First-principles data

r2SCAN predicts that tetragonal sodium tungsten oxide NaW₂O₆ [P4/m] has an intermediate principal plasma energy normalized to the largest of 0.62, an average interband ε_2 from 800 to 2500 nm of 3.1, an average C_abs/V of a small sphere in water (λ = 700–1350 nm) of 39.1 μm² per μm³ and an average C_abs/V of a small sphere in water (λ = 400–700 nm) of 4.7 μm² per μm³. phonons alone in PBEsol, at 300 K gives CaGaN [P4/nmm] a 300 K mean free path of conduction electrons of 18.3 nm.